First-principles data

[r2SCAN+rVV10] C10H8MnN14 in P-1: single-crystal elastic constant C45 = 0.2 GPa, single-crystal elastic constant C46 = -0.5 GPa, single-crystal elastic constant C56 = -1.1 GPa
[r²SCAN] Sn5InMg6 in Immm: volume per atom = 23.4 Å^3/atom
[r2SCAN+rVV10] C15H11F2NO in P-1: splitting of the top two valence bands = 0.01 eV
[r²SCAN] ScCu3Ge2 in C2/m: spectral reflectance R(λ) at 450 nm = 52 %, spectral reflectance R(λ) at 550 nm = 52 %, spectral reflectance R(λ) at 633 nm = 56 %, spectral reflectance R(λ) at 650 nm = 57 %
[r²SCAN] fluorite-type yttrium dihydride: number of 4d electrons per yttrium atom in filled states = 2.1, E_F-referenced center of mass of the occupied Y 4d partial DOS = -3.11 eV, number of 1s electrons per hydrogen atom in filled states = 1.2, E_F-referenced center of mass of the occupied H 1s partial DOS = -5.06 eV
[r²SCAN] Gd5Pb3 in P63/mcm: DOS at the Fermi level (SOC included) = 0.33 per eV per atom
[r²SCAN] Pt3Pd2Rh2 in C2/m: Rh 4d contribution to N(E_F) in states per eV per Rh atom = 1.63, Pd 4d contribution to N(E_F) in states per eV per Pd atom = 0.93, Pt 5d contribution to N(E_F) in states per eV per Pt atom = 1.12
[r²SCAN] MnNiS3 in R-3: magnetization = 0.15 T, P(E_F) = 10 %